First-principles data

r2SCAN+SOC gives Al substituting for Mg (Al_Mg) (site 1 of 2) in Mg2La (P63/mmc, No. 194) (1 in 24) a near-Fermi-level density of states (DOS, window half-width ≈ 0.4 eV) of 0.953 states/eV per atom.